First-principles data

Calculations on the reaction O-H* + MoO2Cl2 → O-MoO2Cl* + HCl at a full inhibitor layer of pinacolborane (bound by HBpin + H* → BC6H12O2* + H2; 2.8 per nm²), less one molecule per cell, on amorphous SiO$_2$ surface with an OH density of 4.1 nm⁻² (1.45 nm² cell, gas at 10 Pa) with transition-state theory on rev-vdW-DF2//r2SCAN+rVV10 (remark: not checked against measurements; one patch of a glass that a learned potential made; the slab has a lower form; with estimated vibrations) yield an Arrhenius activation energy of the reaction from the adsorbed state at 400 °C of 0.57 eV, a log10(k/s⁻¹) from the adsorbed state at 400 °C of 7.5, a log10 of the backward rate constant (s⁻¹) at 400 °C of 10.8, an E$_a$ for desorption of the gaseous product (Arrhenius, 400 °C) of 0.34 eV, a lg(k$_{des}$/s⁻¹) for gaseous product desorption, T = 400 °C of 13.1 and a log10 of the probability of reaction per gas-surface collision at 400 °C of -6.2. With transition-state theory on HSE06-D3(BJ)//r2SCAN+rVV10, we obtain for the reaction [C6H4S]H* + RuO4 → [C6H4S]ORuO2(OH)* at a full inhibitor layer of benzenethiol (bound by PhSH + NH2* → C6H5S* + NH3; 3.4 per nm²), less one molecule per cell, on a-Si$_3$N$_4$ with an areal density of 4.3 per nm² for NH$_2$ and 4.3 per nm² for NH (1.16 nm² cell, gas at 10 Pa) (remark: not checked against measurements; from a constrained structure, not a true saddle; its edge-sharing tetrahedra may be unusually reactive; one patch of a glass that a learned potential made; the slab has a lower form; the true top may be higher; with estimated vibrations) an Arrhenius activation energy of the reaction from the adsorbed state at 250 °C of 0.90 eV, a log10(k/s⁻¹) from the adsorbed state at 250 °C of 2.7, a log10 of the backward rate constant (s⁻¹) at 250 °C of -12.4 and a log10 of the probability of reaction per gas-surface collision at 250 °C of -8.5.